DFT results

formula	space group	case	functional	typical distance from Ta to the nearest Ta [Å]	typical distance from Ta to the nearest Al [Å]	typical distance from Al to the nearest Al [Å]
Al	Fm-3m	randomly placed Ta atoms on Al sites, 12.0 per 100 lattice sites	DFT (PBEsol)	2.84	2.77	2.78